{"formula": "HfRe3S6Te2", "sg": "No. 156", "xc": "HSE06+D3(BJ)", "enthalpy of formation [eV/atom]": -0.55}
{"formula": "BBr2KMg2O3", "sg": "No. 155", "xc": "MS1", "enthalpy of formation [eV/atom]": -2.42}
{"formula": "Ag7Ni", "sg": "No. 225", "xc": "HSE06 hybrid DFT", "remark": "doubtful: it includes the strain energy of another functional's geometry", "enthalpy of formation [eV/atom]": 0.13}
{"formula": "Au2CdSeSnTe3", "sg": "No. 8", "xc": "PET-OMAD-S (machine-learned potential)", "enthalpy of formation [eV/atom]": -0.11}
{"formula": "S3Se4Sn8Te", "sg": "No. 160", "xc": "DFT (PBEsol)", "enthalpy of formation [eV/atom]": -0.43}
{"formula": "Cd3MgSeTe3", "sg": "No. 160", "xc": "DFT (PBEsol)", "enthalpy of formation [eV/atom]": -0.56}
{"formula": "C4HfNbW2", "sg": "No. 25", "xc": "SOGGA11", "enthalpy of formation [eV/atom]": -0.57}
{"formula": "CrCu3", "sg": "Pm-3m", "xc": "SevenNet-l3i5 (machine-learned potential)", "remark": "not the ground state", "enthalpy of formation [eV/atom]": 0.22}
{"formula": "Br3ClHf2Se4", "sg": "No. 1", "xc": "PET-OMAD-S+D3(BJ) (machine-learned potential)", "enthalpy of formation [eV/atom]": -1.26}
{"formula": "HfIr4TaZn2", "sg": "No. 123", "xc": "PET-OMat-S (machine-learned potential)", "enthalpy of formation [eV/atom]": -0.65}
{"formula": "F6MoNi", "sg": "No. 148", "xc": "r2SCAN+rVV10", "enthalpy of formation [eV/atom]": -2.55}
{"formula": "CdK2S3SeSn", "sg": "No. 8", "xc": "HSE06 hybrid DFT", "enthalpy of formation [eV/atom]": -0.91}
{"formula": "CaMg3N6Ta2", "sg": "No. 1", "xc": "r2SCAN meta-GGA", "enthalpy of formation [eV/atom]": -1.31}
{"formula": "TaW3Se7Te", "sg": "P3m1", "xc": "DFT-LDA", "remark": "doubtful: it includes the strain energy of another functional's geometry", "enthalpy of formation [eV/atom]": -0.57}
{"formula": "AsGa3PSb", "sg": "No. 20", "xc": "r2SCAN meta-GGA", "enthalpy of formation [eV/atom]": -0.37}
{"formula": "sodium tellurate(VI)", "sg": "No. 139", "xc": "HSE06 hybrid DFT", "remark": "doubtful: two programs disagree under PBEsol", "enthalpy of formation [eV/atom]": -1.38, "lab value": "Na2TeO4 (phase not stated): formation enthalpy -313 kcal/mol (298 K)"}